Simulation summary

Au<sub>3</sub>Cs<sub>3</sub>Sb<sub>2</sub> [R-3m, #166] / DFT (r2SCAN) / electronic permittivity by r2SCAN: 7.30
Fe<sub>4</sub>La<sub>2</sub>Sr<sub>2</sub>O<sub>11</sub> [Amm2, #38] / DFT (r2SCAN) / volume: 13 Å³/atom